Computed values

DFT (r2SCAN) gives Sc3Cu4Ga2 (C2/m) an interband imaginary permittivity ε″ at 0.5 eV of 75, an interband imaginary permittivity ε″ at 0.75 eV of 51, an interband imaginary permittivity ε″ at 1 eV of 39, an interband imaginary permittivity ε″ at 1.25 eV of 26, an interband imaginary permittivity ε″ at 1.5 eV of 21 and an interband imaginary permittivity ε″ at 2 eV of 11. DFT (r2SCAN) gives Mg$_3$ZrZn$_4$ (#123) an interband imaginary permittivity ε″ at 3 eV of 18 and an interband imaginary permittivity ε″ at 5 eV of 5.5. DFT (r2SCAN) predicts that Ti$_2$MoRh (#123) has an interband imaginary permittivity ε″ at 3 eV of 19 and an interband imaginary permittivity ε″ at 5 eV of 11. r2SCAN+rVV10 gives orthorhombic Ba2AgN (No. 63) an interband imaginary permittivity ε″ at 0.5 eV of 6.0, an interband imaginary permittivity ε″ at 0.75 eV of 5.6, an interband imaginary permittivity ε″ at 1 eV of 8.2, an interband imaginary permittivity ε″ at 1.25 eV of 8.2, an interband imaginary permittivity ε″ at 1.5 eV of 10 and an interband imaginary permittivity ε″ at 2 eV of 15. DFT (r2SCAN) gives Rh2Cd5 (Pbam) an interband imaginary permittivity ε″ at 3 eV of 12 and an interband imaginary permittivity ε″ at 5 eV of 6.2. DFT (r2SCAN) gives LaRh$_2$In$_2$ (#129) an interband imaginary permittivity ε″ at 0.5 eV of 72, an interband imaginary permittivity ε″ at 0.75 eV of 52, an interband imaginary permittivity ε″ at 1 eV of 37, an interband imaginary permittivity ε″ at 1.25 eV of 28, an interband imaginary permittivity ε″ at 1.5 eV of 18 and an interband imaginary permittivity ε″ at 2 eV of 21. DFT (r2SCAN) predicts that Hf$_3$Zr$_2$TaN$_6$ (#12) has an interband imaginary permittivity ε″ at 0.5 eV of 122, an interband imaginary permittivity ε″ at 0.75 eV of 72, an interband imaginary permittivity ε″ at 1 eV of 40, an interband imaginary permittivity ε″ at 1.25 eV of 17, an interband imaginary permittivity ε″ at 1.5 eV of 9.2 and an interband imaginary permittivity ε″ at 2 eV of 3.8. DFT (r2SCAN) gives Nb$_4$Rh (#69) an interband imaginary permittivity ε″ at 0.5 eV of 161, an interband imaginary permittivity ε″ at 0.75 eV of 98, an interband imaginary permittivity ε″ at 1 eV of 61, an interband imaginary permittivity ε″ at 1.25 eV of 40, an interband imaginary permittivity ε″ at 1.5 eV of 29 and an interband imaginary permittivity ε″ at 2 eV of 20. r2SCAN+rVV10 predicts that AuMo6Se6 (C2/m) has an interband imaginary permittivity ε″ at 0.5 eV of 6.7, an interband imaginary permittivity ε″ at 0.75 eV of 4.9, an interband imaginary permittivity ε″ at 1 eV of 2.7, an interband imaginary permittivity ε″ at 1.25 eV of 3.7, an interband imaginary permittivity ε″ at 1.5 eV of 6.1 and an interband imaginary permittivity ε″ at 2 eV of 10. DFT (r2SCAN) predicts that YAu$_8$In$_2$ (#12) has an interband imaginary permittivity ε″ at 0.5 eV of 120, an interband imaginary permittivity ε″ at 0.75 eV of 83, an interband imaginary permittivity ε″ at 1 eV of 57, an interband imaginary permittivity ε″ at 1.25 eV of 42, an interband imaginary permittivity ε″ at 1.5 eV of 34 and an interband imaginary permittivity ε″ at 2 eV of 17. DFT (r2SCAN) gives TaV$_2$Ga (#123) an interband imaginary permittivity ε″ at 3 eV of 21 and an interband imaginary permittivity ε″ at 5 eV of 10. DFT (r2SCAN) predicts that SrHfZn$_4$ (#191) has an interband imaginary permittivity ε″ at 0.5 eV of 19, an interband imaginary permittivity ε″ at 0.75 eV of 27, an interband imaginary permittivity ε″ at 1 eV of 18, an interband imaginary permittivity ε″ at 1.25 eV of 15, an interband imaginary permittivity ε″ at 1.5 eV of 18 and an interband imaginary permittivity ε″ at 2 eV of 18. DFT (r2SCAN) gives WRh$_9$Ga$_2$ (#123) an interband imaginary permittivity ε″ at 3 eV of 23 and an interband imaginary permittivity ε″ at 5 eV of 7.1. DFT (r2SCAN) gives CaCu$_2$Zn$_{10}$ (#69) an interband imaginary permittivity ε″ at 0.5 eV of 150, an interband imaginary permittivity ε″ at 0.75 eV of 74, an interband imaginary permittivity ε″ at 1 eV of 49, an interband imaginary permittivity ε″ at 1.25 eV of 29, an interband imaginary permittivity ε″ at 1.5 eV of 24 and an interband imaginary permittivity ε″ at 2 eV of 21. r2SCAN+rVV10 predicts that tetragonal BaSnSe2F (No. 129) has an interband imaginary permittivity ε″ at 3 eV of 8.9 and an interband imaginary permittivity ε″ at 5 eV of 4.5. DFT (r2SCAN) predicts that SrPd$_2$Al$_3$ (#191) has an interband imaginary permittivity ε″ at 0.5 eV of 98, an interband imaginary permittivity ε″ at 0.75 eV of 59, an interband imaginary permittivity ε″ at 1 eV of 35, an interband imaginary permittivity ε″ at 1.25 eV of 25, an interband imaginary permittivity ε″ at 1.5 eV of 18 and an interband imaginary permittivity ε″ at 2 eV of 11. DFT (r2SCAN) predicts that MgVCoRu (#216) has an interband imaginary permittivity ε″ at 3 eV of 25 and an interband imaginary permittivity ε″ at 5 eV of 7.9. r2SCAN+rVV10 predicts that rock-salt europium monoselenide (#225) has an interband imaginary permittivity ε″ at 3 eV of 1.8 and an interband imaginary permittivity ε″ at 5 eV of 5.2. DFT (r2SCAN) gives SrPd$_4$Sn$_2$ (#136) an interband imaginary permittivity ε″ at 0.5 eV of 59, an interband imaginary permittivity ε″ at 0.75 eV of 44, an interband imaginary permittivity ε″ at 1 eV of 36, an interband imaginary permittivity ε″ at 1.25 eV of 30, an interband imaginary permittivity ε″ at 1.5 eV of 23 and an interband imaginary permittivity ε″ at 2 eV of 12. DFT (r2SCAN) gives LaRh6Ge3As (P-6m2) an interband imaginary permittivity ε″ at 3 eV of 15 and an interband imaginary permittivity ε″ at 5 eV of 9.7. DFT (r2SCAN) gives Ca$_2$Pt$_3$AlSi$_4$ (#115) an interband imaginary permittivity ε″ at 3 eV of 9.2 and an interband imaginary permittivity ε″ at 5 eV of 7.5. DFT (r2SCAN) gives Y3RuAl3 (C2/m) an interband imaginary permittivity ε″ at 0.5 eV of 70, an interband imaginary permittivity ε″ at 0.75 eV of 49, an interband imaginary permittivity ε″ at 1 eV of 36, an interband imaginary permittivity ε″ at 1.25 eV of 28, an interband imaginary permittivity ε″ at 1.5 eV of 20 and an interband imaginary permittivity ε″ at 2 eV of 15. DFT (r2SCAN) predicts that TaCoGa2 (P4/mmm) has an interband imaginary permittivity ε″ at 3 eV of 13 and an interband imaginary permittivity ε″ at 5 eV of 10. DFT (r2SCAN) gives Sr$_2$PdRhN$_2$ (#47) an interband imaginary permittivity ε″ at 0.5 eV of 23, an interband imaginary permittivity ε″ at 0.75 eV of 8.9, an interband imaginary permittivity ε″ at 1 eV of 6.0, an interband imaginary permittivity ε″ at 1.25 eV of 5.1, an interband imaginary permittivity ε″ at 1.5 eV of 3.6 and an interband imaginary permittivity ε″ at 2 eV of 3.4. DFT (r2SCAN) predicts that MgPdGa$_5$ (#123) has an interband imaginary permittivity ε″ at 0.5 eV of 86, an interband imaginary permittivity ε″ at 0.75 eV of 80, an interband imaginary permittivity ε″ at 1 eV of 60, an interband imaginary permittivity ε″ at 1.25 eV of 53, an interband imaginary permittivity ε″ at 1.5 eV of 45 and an interband imaginary permittivity ε″ at 2 eV of 23. DFT (r2SCAN) gives TiMnRu2 (Fm-3m) an interband imaginary permittivity ε″ at 3 eV of 28 and an interband imaginary permittivity ε″ at 5 eV of 11. DFT (r2SCAN) predicts that SrIrPtAl$_2$ (#129) has an interband imaginary permittivity ε″ at 0.5 eV of 43, an interband imaginary permittivity ε″ at 0.75 eV of 39, an interband imaginary permittivity ε″ at 1 eV of 22, an interband imaginary permittivity ε″ at 1.25 eV of 21, an interband imaginary permittivity ε″ at 1.5 eV of 24 and an interband imaginary permittivity ε″ at 2 eV of 21. r2SCAN+rVV10 gives AuSb$_4$ (#14) an interband imaginary permittivity ε″ at 0.5 eV of 45, an interband imaginary permittivity ε″ at 0.75 eV of 41, an interband imaginary permittivity ε″ at 1 eV of 38, an interband imaginary permittivity ε″ at 1.25 eV of 32, an interband imaginary permittivity ε″ at 1.5 eV of 27 and an interband imaginary permittivity ε″ at 2 eV of 25. DFT (r2SCAN) gives Y$_4$GaCBi (#63) an interband imaginary permittivity ε″ at 3 eV of 12 and an interband imaginary permittivity ε″ at 5 eV of 8.5. DFT (r2SCAN) gives ScTi$_2$Ni$_9$ (#123) an interband imaginary permittivity ε″ at 0.5 eV of 7.5, an interband imaginary permittivity ε″ at 0.75 eV of 14, an interband imaginary permittivity ε″ at 1 eV of 23, an interband imaginary permittivity ε″ at 1.25 eV of 39, an interband imaginary permittivity ε″ at 1.5 eV of 43 and an interband imaginary permittivity ε″ at 2 eV of 48. DFT (r2SCAN) gives Mg$_2$Pd$_3$Zn$_6$ (#2) an interband imaginary permittivity ε″ at 3 eV of 11 and an interband imaginary permittivity ε″ at 5 eV of 5.6. DFT (r2SCAN) gives EuHg (Pm-3m) an interband imaginary permittivity ε″ at 3 eV of 6.9 and an interband imaginary permittivity ε″ at 5 eV of 4.9.